Simulation summary

With HSE06, we obtain for lead at the tin position in AuSnInSe3 (Cmcm, orthorhombic) (1/6 substitution) a calculated width of the largest electronic gap close to EF of 0.886 eV and a calculated HOMO-LUMO energy gap ΔEHL of 0.886 eV.
Calculations on tin at the manganese position in AlB2-type MnB2 (1/8 substitution) with AM05 yield an average DOS within approximately ±0.4 eV of the Fermi level of 0.422 states/eV per atom, a spin polarization near EF of -6.88 %, a net spin magnetization integrated over the cell of 2.655 μ_B and a largest atomic spin magnetic moment of 2.734 μ_B.
With r2SCAN, we obtain for Zr4AgAu3Zn8 (Imm2, orthorhombic) an enthalpy of formation of -0.37 eV/atom.
Calculations on K3Na3Sb2 (Cm, monoclinic) with PET-OMat-S (machine-learned potential) yield a volume of 36.6 Å³ per atom.
With SOGGA11, we obtain for cadmium at the iron position (next to 8 Fe) in Fe3Al (Fm-3m, cubic) (1/24 substitution) (remark: doubtful: it includes the strain energy of another functional's geometry) a ΔE_sub of 1.88 eV.
Calculations on the (11-20) surface of Ag5Cu2 (R-3m) (7.0 Å film) with r2SCAN yield a ⟨dNN⟩ of 2.651 Å, a slab thickness between the outermost nuclei of 5.772 Å and a shortest nearest-neighbor distance of 2.379 Å.
With AM05, we obtain for Ta substituting for Nb in LiNbO2 (R3m) (1 in 13) (remark: doubtful: it includes the strain energy of another functional's geometry) a ΔE_sub of 0.05 eV.
With PBEsol, we obtain for Sc8Se3S3 (C2/m, monoclinic) a volume of 20.1 Å³ per atom.
Calculations on cadmium at the aluminum position (next to 3 Ag and 9 Al) in AgAl (R-3m, rhombohedral) (1/16 substitution) with r2SCAN yield a unit-cell parameter a of 2.940 Å, a c-axis length of 53.48 Å, an average of the 12 shortest interatomic distances from the doping site of 2.894 Å and a relative change in mean atomic volume of 1.080 %.
Calculations on Tl3Cd2I7(010) (Pbam, orthorhombic) (14.7 Å thick layer) with LDA yield a calculated direct gap Eg,dir of 2.006 eV.
With r²SCAN+D3(BJ)-ATM, we obtain for barytocalcite BaCaC2O6 a calculated width of the largest electronic gap close to EF of 5.393 eV and a calculated HOMO-LUMO energy gap ΔEHL of 5.393 eV.
With mBEEF, we obtain for Nb2W5(10-11) (R-3m, rhombohedral) (7.6 Å thick layer) an average DOS within approximately ±0.2 eV of the Fermi level of 0.883 states/eV per atom.
With r2SCAN, we obtain for a neutral tellurium antisite on the selenium site (site 1 of 2) in Zn4Se3Te (Amm2, orthorhombic) (cell size N_atoms = 32) an average nearest-neighbor outward relaxation at the defect site of 0.130 Å and a maximum change in position of a host atom of 0.149 Å.
Calculations on the (100) surface of PbHg4Se5 (Imm2) (6.6 Å film) with r2SCAN yield a calculated direct gap Eg,dir of 1.095 eV.
Calculations on manganese at the aluminum position (next to 1 C and 3 N) in Al8C3N4 (R-3m, rhombohedral) (1/24 substitution) with r2SCAN (remark: doubtful) yield a net spin magnetization integrated over the cell of 3.859 μ_B.
With r²SCAN+rVV10, we obtain for a neutral iron antisite on the platinum site in Fe2CoPt (I-4m2, tetragonal) (cell size N_atoms = 36) (remark: doubtful) a net spin magnetization integrated over the cell of 76.58 μ_B.